First-principles data

Within r2SCAN, Bi2FeGd6 (P-62m) is found to have a magnetic moment of 5.1 Bohr magnetons per atom.

AlBrCa2O3 (P4/nmm) was studied in HSE06, where its magnetic moment equals 0.0 Bohr magnetons per atom.

Within r2SCAN+D4, Bi2SSb2Te2 (R-3m) is found to have a magnetic moment of 0.0 Bohr magnetons per atom.

MoS6Ta2 (Cm) was studied in r2SCAN+rVV10, where its magnetic moment equals 0.0 Bohr magnetons per atom.

Within r2SCAN, L21 Pd2SnY is found to have a magnetic moment of 0.0 Bohr magnetons per atom.

Ag2BGaSe4 (I-4) was studied in r2SCAN+rVV10, where its magnetic moment equals 0.0 Bohr magnetons per atom.

MgMn8O30Si10 (P1) was studied in r2SCAN+U (remark: the magnetic order is undecided), where its magnetic moment equals 0.2 Bohr magnetons per atom.

Within r2SCAN, AsMo2Pt (C2/m) is found to have a magnetic moment of 0.0 Bohr magnetons per atom.